Computed values

Ge (Fd-3m) substitutionally doped with 1.4×10²¹ cm⁻³ P (3.12 at.%) (periodic array of neutral dopants, at the undoped r2SCAN lattice, no spin-orbit coupling, conduction band edge taken at L) was studied in LAK on r2SCAN geometries (remark: the same calculation in HSE06 missed its lab check), where its computed change in the band gap on doping (between the host-like band edges) equals -0.043 eV.